formula, symmetry, case, functional, result
monoclinic cesium cadmium sulfide Cs2Cd2S3, C2/m, (1 1 1) surface plane, r2SCAN+rVV10, surface energy γ 0.33 J/m²
Ga4SiSb2Te, I-42m, (102) surface, r2SCAN+rVV10, VBM depth below vacuum 4.86 eV